DFT results

## SnPt3S8 (C2/m)
r²SCAN+rVV10 results
shortest Pt–neighbor distance in the first coordination shell: 2.391 Å
longest center-to-vertex distance in the Pt coordination polyhedron: 2.400 Å

## monoclinic ZrPtSe3Te (No. 6)
r²SCAN+rVV10 results
shortest Pt–neighbor distance in the first coordination shell: 2.531 Å
longest center-to-vertex distance in the Pt coordination polyhedron: 2.697 Å